r2SCAN run on In3GaN4 [Cm] finished: 4p orbital population per Ga atom (occupied states) = 1.0, barycentre of the filled part of the Ga 4p band referenced to the valence band edge Ev = -3.28 eV, 2p orbital population per N atom (occupied states) = 4.2, barycentre of the filled part of the N 2p band referenced to the valence band edge Ev = -2.45 eV
r2SCAN run on Mg2Ag3Zn [Cmmm] finished: average Bader charge of Mg = 1.56 e, average Bader charge of Ag = -1.11 e, average Bader charge of Zn = 0.20 e
HSE06 run on Nb3VS6 [P6322] finished: conduction-band effective mass along the lightest axis = 1.7 m_e, me* (heaviest direction) = 3.2 m_e, electron DOS mass mde = 4.4 m_e, effective density of states at the conduction band edge at room temperature = 2.3e+20 cm^-3, hole eff. mass = 0.14 m_e, smallest principal hole effective mass = 0.10 m_e
r²SCAN+rVV10 run on CsAuI2Cl [I4/mmm] finished: average QTAIM atomic volume of Cs = 40.6 Å^3, average QTAIM atomic volume of Au = 22.4 Å^3, average QTAIM atomic volume of I = 44.2 Å^3, average QTAIM atomic volume of Cl = 33.1 Å^3
r2SCAN run on Sc2PdSi3 [Fmmm] finished: average QTAIM atomic volume of Sc = 11.4 Å^3, average QTAIM atomic volume of Pd = 23.1 Å^3, average QTAIM atomic volume of Si = 19.2 Å^3
r2SCAN run on CaRh3C [Pm-3m] finished: calcium 3d density of states at the Fermi energy per eV per calcium atom = 0.094, rhodium 4d density of states at the Fermi energy per eV per rhodium atom = 1.09, carbon 2p density of states at the Fermi energy per eV per carbon atom = 0.043
r2SCAN run on Ta6Mo5Au [Immm] finished: small-sphere absorption in water over the 400–700 nm range = 11 μm²/μm³, small-sphere absorption in water over the 700–1350 nm range = 3.5 μm²/μm³
r²SCAN shifted to the HSE06 gap run on Ca2InAlO5 [Cmc21] finished: absorption threshold for vertical transitions at α = 1 μm⁻¹ = 4.99 eV, calculated onset–gap separation (E_onset − E_gap) = 0.31 eV, absorption threshold for vertical transitions at α = 10 μm⁻¹ = 5.63 eV, α_dir(589 nm) = 0.00 per μm, ideal solar cell efficiency for a 0.5 μm thick absorber with direct absorption only = 0.0 %